Simulation summary

[r²SCAN] SnCrRh2 (space group I4/mmm, tetragonal): largest magnetic moment from the spin density integrated over an atomic sphere = 3.11 μB
[r²SCAN+U] PuY6O12 (space group R-3, rhombohedral): largest magnetic moment from the spin density integrated over an atomic sphere = 2.14 μB
[r²SCAN] V4Ge2CN (space group P-3m1, trigonal): largest magnetic moment from the spin density integrated over an atomic sphere = 0.86 μB
[r²SCAN+U+rVV10] FeCu2Cl6 (space group Ima2, orthorhombic): largest magnetic moment from the spin density integrated over an atomic sphere = 3.89 μB, stabilization energy of the best altermagnetic state over the best competing magnetic state = -3.4 meV per magnetic atom
[r²SCAN] 6H-perovskite Ru2LuBa3O9: largest magnetic moment from the spin density integrated over an atomic sphere = 1.35 μB, stabilization energy of the best altermagnetic state over the best competing magnetic state = -88 meV per magnetic atom
[r²SCAN+U] CuAc2O4 (space group I4/mmm, tetragonal): largest magnetic moment from the spin density integrated over an atomic sphere = 0.60 μB
[r²SCAN] Nb2FeSi2 (space group C2/m): largest magnetic moment from the spin density integrated over an atomic sphere = 1.15 μB
[r²SCAN] Rh6Cr5As (space group Immm, orthorhombic): largest magnetic moment from the spin density integrated over an atomic sphere = 2.94 μB
[r²SCAN+U+rVV10] Fe2KCsBr8 (space group P-1, triclinic): largest magnetic moment from the spin density integrated over an atomic sphere = 3.89 μB
[r²SCAN+U+rVV10] Ga2CoI8 (space group C2/m, monoclinic): largest magnetic moment from the spin density integrated over an atomic sphere = 2.63 μB
[r²SCAN] ScPd3O6 (space group Cmmm, orthorhombic): largest magnetic moment from the spin density integrated over an atomic sphere = 0.22 μB, avg. spin splitting (VBM − 1 eV to VBM) = 0.056 eV, splitting between spin-up and spin-down bands averaged over the bottom 1 eV of empty states = 0.076 eV, highest degree of spin polarisation of an electric current = 63 %
[r²SCAN] FeRuPt6 (space group C2/m): largest magnetic moment from the spin density integrated over an atomic sphere = 3.52 μB
[r²SCAN+U] Mo2Ba3O8 (space group C2, monoclinic): largest magnetic moment from the spin density integrated over an atomic sphere = 0.42 μB, stabilization energy of the best altermagnetic state over the best competing magnetic state = -0.7 meV per magnetic atom
[r²SCAN+U] Sc2Co2O7 (space group I4_1/a, tetragonal): largest magnetic moment from the spin density integrated over an atomic sphere = 1.02 μB, avg. spin splitting (VBM − 1 eV to VBM) = 0.038 eV, splitting between spin-up and spin-down bands averaged over the bottom 1 eV of empty states = 0.059 eV, stabilization energy of the best altermagnetic state over the best competing magnetic state = 0.5 meV per magnetic atom
[r²SCAN] Co2Mg3Sc4 (space group P2/m, monoclinic): largest magnetic moment from the spin density integrated over an atomic sphere = 1.13 μB
[r²SCAN+U] Li2FeF6 (space group P42/mnm): largest magnetic moment from the spin density integrated over an atomic sphere = 3.32 μB, stabilization energy of the best altermagnetic state over the best competing magnetic state = -3.2 meV per magnetic atom
[r²SCAN+U] FeNiAgF6 (space group P-31c, trigonal): largest magnetic moment from the spin density integrated over an atomic sphere = 4.08 μB
[r²SCAN] LuRuO4 (space group P21/c): largest magnetic moment from the spin density integrated over an atomic sphere = 1.36 μB, stabilization energy of the best altermagnetic state over the best competing magnetic state = -1.8 meV per magnetic atom
[r²SCAN] Pt9FeMg2 (space group P4/mmm, tetragonal): largest magnetic moment from the spin density integrated over an atomic sphere = 3.55 μB
[r²SCAN+U+rVV10] VNaK3Cl6 (space group R-3c, rhombohedral): largest magnetic moment from the spin density integrated over an atomic sphere = 2.50 μB, avg. spin splitting (VBM − 1 eV to VBM) = 0.000 eV, splitting between spin-up and spin-down bands averaged over the bottom 1 eV of empty states = 0.007 eV, stabilization energy of the best altermagnetic state over the best competing magnetic state = 0.2 meV per magnetic atom
[r²SCAN] ZrYS3 (space group Pnma, orthorhombic): largest magnetic moment from the spin density integrated over an atomic sphere = 0.33 μB, stabilization energy of the best altermagnetic state over the best competing magnetic state = -12 meV per magnetic atom
[r²SCAN+rVV10] VSiTe (space group P4/nmm, tetragonal): largest magnetic moment from the spin density integrated over an atomic sphere = 0.97 μB
[r²SCAN] Ti2VIr (space group P4/mmm): largest magnetic moment from the spin density integrated over an atomic sphere = 1.58 μB
[r²SCAN+U] InPtFeO6 (space group P4_2nm, tetragonal): largest magnetic moment from the spin density integrated over an atomic sphere = 3.90 μB, stabilization energy of the best altermagnetic state over the best competing magnetic state = -27 meV per magnetic atom